Computed values

- Li5AgSe4 (C2/m): SevenNet-l3i5 (machine-learned potential) modulus of rigidity (Hill average) 6.81 GPa, aggregate Young's modulus Y (VRH) 18.79 GPa, Poisson's ratio (Voigt–Reuss–Hill average) 0.380, polycrystalline P-wave velocity 3.254 km s⁻¹, polycrystalline transverse sound velocity 1.432 km s⁻¹, elastic-constant Debye temperature T$_D$ 169.4 K